formula; symmetry; method; remark; B_0 [GPa]; experiment
YLuS3; Cmcm; DFT (PBEsol); -; 86; -
HfTi3C2N2; P4mm; SevenNet-l3i5 (machine-learned potential); -; 257; -
AgCd2GaTe4; Pm; DFT (PBEsol); -; 43; -
Zr3Rh2PdAlIn2; Amm2; SevenNet-l3i5 (machine-learned potential); -; 98; -
Cd8S2O3SeTe2; Pmm2; SevenNet-0 (machine-learned potential); doubtful: it relaxed to a cell whose proportions differ from the given one's by over 8%; 57; -
FeCoPd4Ni5; Cm; EAM (force field); -; 155; -
Pt3Ni5; Cmmm; EAM (force field); -; 207; -
scheelite-type ZrSiO4; -; DFT (PBEsol); -; 244; ZrSiO4 (phase not stated): bulk modulus 228 GPa